DFT results

Q: What does r2SCAN+rVV10 give for C8H3Cl2FN2 in P2_1/c, monoclinic?
A: The formation energy is -0.15 eV per atom.